Computed values

gas-phase TS for protolytic formation of Mo(CH<sub>2</sub>CHCH<sub>2</sub>)<sub>3</sub>(HCOO) from Mo(CH<sub>2</sub>CHCH<sub>2</sub>)<sub>4</sub> and HCOOH with release of CH<sub>3</sub>CHCH<sub>2</sub>, on the singlet surface / ωB97X-D3(BJ) / bond-breaking Mo···C distance 2.54 Å / Mayer bond order (MBO) of the Mo–C bond being broken 0.55 / bond-breaking H···O distance 1.22 Å / Mayer bond order (MBO) of the H–O bond being broken 0.49 / Mo-O distance (forming bond) 2.26 Å / Mayer bond order of the incipient Mo···O bond 0.33